crystal  system  theory  remark  Ge-O distance at the transition state (a bond that the reaction forms) [Å]  Ge-H distance at the transition state (a bond that the reaction forms) [Å]  oxygen–hydrogen separation in the transition state for the bond that breaks [Å]  TS bond distance of the Ge–Ge bond cleaved in the reaction [Å]  lower bound on the imaginary frequency of the transition state [cm⁻¹]
Ge(100)(2×1) with two Cl atoms per dimer (one on each Ge)  etch step (*Ge)2GeCl2 + H2O(g) → (*Ge)GeCl2(OH) + *GeH (H2O breaking the Ge-Ge back bond; once the site has reacted with 1 Cl2), 1.28 nm² cell  r2SCAN+rVV10  includes the strain of a crowded layer; the saddle covers only a later part of the step  1.84  1.73  1.30  3.96  864